First-principles data

Crystal & Space group & Case & Functional & Remark & Result \\
\hline
PtCo2RuSi8 & No. 47 & - & optB86b-vdW & - & density of states within about 0.4 eV of the Fermi level 0.330 states/eV per atom \\
Na8Al3InPb4 & P-6m2 & - & GGA-PBEsol & - & density of states within about 0.4 eV of the Fermi level 0.448 states/eV per atom \\
TiHf5N6 & No. 123 & -2% uniaxial deformation along [100] & AM05 & - & density of states within about 0.4 eV of the Fermi level 0.322 states/eV per atom; energy relative to the unstrained cell 5.376 meV/atom; uniaxial stress, positive in tension -8.130 GPa \\
NbSi2C3 & No. 156 & - & GGA-PBEsol & doubtful: the average over energy may be far from the value at the Fermi level itself, and can even change the other way & density of states within about 0.4 eV of the Fermi level 0.300 states/eV per atom \\
ordered Hf0.5Zr0.5N & No. 5 & - & r²SCAN & - & density of states within about 0.4 eV of the Fermi level 0.294 states/eV per atom \\
Nb5Ti5Ge6 & No. 38 & - & GGA-PBE & - & density of states within about 0.4 eV of the Fermi level 0.719 states/eV per atom \\
Nb3HfS8 & No. 10 & - & PBE+D3(BJ) & - & density of states within about 0.4 eV of the Fermi level 0.452 states/eV per atom; energy relative to the P-3m1 order 0.947 meV/atom \\
HfMoW2S8 & No. 156 & - & optB88-vdW & - & density of states within about 0.4 eV of the Fermi level 0.106 states/eV per atom \\
Cu5In3O4 & No. 12 & - & SCAN & - & density of states within about 0.4 eV of the Fermi level 0.221 states/eV per atom \\
WTiO4 & P21/c & -2% uniaxial strain along [100] & GGA-PBEsol & - & density of states within about 0.4 eV of the Fermi level 0.551 states/eV per atom \\
Nb2ZrPb3O9 & No. 6 & - & DFT-LDA & - & density of states within about 0.4 eV of the Fermi level 0.295 states/eV per atom \\
MoReO5 & No. 9 & biaxially strained by +1% in the (100) plane & GGA-PBE & - & density of states within about 0.4 eV of the Fermi level 0.373 states/eV per atom; energy relative to the unstrained cell 1.671 meV/atom; mean in-plane stress, positive in tension 2.568 GPa \\
AlHf3C2 & No. 194 & with the lattice vectors of Ta3AlC2 & optB88-vdW & - & density of states within about 0.4 eV of the Fermi level 0.278 states/eV per atom \\
monoclinic molybdenum(IV) telluride & - & biaxially strained by -2.4% in the (001) plane & DFT-LDA & - & density of states within about 0.4 eV of the Fermi level 0.359 states/eV per atom; energy relative to the unstrained cell 10.74 meV/atom; mean in-plane stress, positive in tension -3.195 GPa \\
AlMn7Sc4 & No. 164 & -3% strain along the [11-20] axis, no transverse cell relaxation & GGA-PBEsol & - & density of states within about 0.4 eV of the Fermi level 1.064 states/eV per atom; energy relative to the unstrained cell 10.16 meV/atom; uniaxial stress, positive in tension -7.944 GPa \\
NbMo3S3Se2Te3 & Pm & +1.5% uniaxial strain along [100] & PBE+D3(BJ) & doubtful & density of states within about 0.4 eV of the Fermi level 0.286 states/eV per atom \\
TaW3S7Se & P3m1 & +3% biaxial strain in the (0001) plane & revTPSS & - & density of states within about 0.4 eV of the Fermi level 0.179 states/eV per atom \\
ordered HfS0.25Se1.25Te0.5 & No. 156 & - & DFT-LDA & - & density of states within about 0.4 eV of the Fermi level 0.191 states/eV per atom \\
TaZrC2 & No. 25 & biaxially strained by -2.25% in the (001) plane & GGA-PBEsol & - & density of states within about 0.4 eV of the Fermi level 0.272 states/eV per atom; mean in-plane stress, positive in tension -15.11 GPa \\
Co7Ti4Ge6 & No. 229 & - & RPBE & doubtful & density of states within about 0.4 eV of the Fermi level 0.693 states/eV per atom \\
delta-hafnium(III) nitride & - & - & LAK & - & density of states within about 0.4 eV of the Fermi level 0.291 states/eV per atom \\
WNb3O8 & No. 10 & -3% strain along the [010] axis, no transverse cell relaxation & GGA-PBE & - & density of states within about 0.4 eV of the Fermi level 0.416 states/eV per atom; uniaxial stress, positive in tension -12.26 GPa \\
Ni5Ge3 & C2/c & - & LDA (VWN) & - & density of states within about 0.4 eV of the Fermi level 0.527 states/eV per atom \\
NiRu4Si10 & No. 87 & with the lattice vectors of Co4NiSi10 & LDA (VWN) & - & density of states within about 0.4 eV of the Fermi level 0.204 states/eV per atom \\
Mo2WTaN4 & No. 25 & - & r²SCAN & - & density of states within about 0.4 eV of the Fermi level 0.451 states/eV per atom \\
ordered Si1.5Ge0.5C & No. 8 & under 9 GPa & r²SCAN & - & density of states within about 0.4 eV of the Fermi level 0.162 states/eV per atom \\
Ni4CoSi10 & No. 71 & - & DFT-LDA & - & density of states within about 0.4 eV of the Fermi level 0.224 states/eV per atom \\
Pt3TaS6Se2 & No. 10 & biaxially strained by -1% in the (100) plane & GFN1-xTB (tight binding) & doubtful: the average over energy may be far from the value at the Fermi level itself, and can even change the other way & density of states within about 0.4 eV of the Fermi level 0.354 states/eV per atom \\
In8AuCuMn2 & No. 89 & +2% strain along the [110] axis, no transverse cell relaxation & GGA-PBE & - & density of states within about 0.4 eV of the Fermi level 0.553 states/eV per atom; spin polarisation near the Fermi level 1.64 %; largest spin moment on one atom 3.438 μB; energy relative to the unstrained cell 2.120 meV/atom; uniaxial stress, positive in tension 1.681 GPa \\
Ga5In5NiLa2 & No. 119 & biaxially strained by +0.8% in the (001) plane & r²SCAN & - & density of states within about 0.4 eV of the Fermi level 0.325 states/eV per atom \\
CuZn6O7 & Imm2 & - & DFT-LDA & doubtful & density of states within about 0.4 eV of the Fermi level 0.279 states/eV per atom \\
HfNb3O8 & No. 21 & with the lattice vectors of Nb3TiO8 & GGA-PBE & - & density of states within about 0.4 eV of the Fermi level 0.328 states/eV per atom \\